Simulation summary

At the r2SCAN+rVV10 level, Hf2TiC2F2 in R-3m, no. 166 shows an enthalpy of formation of -2.04 eV/atom.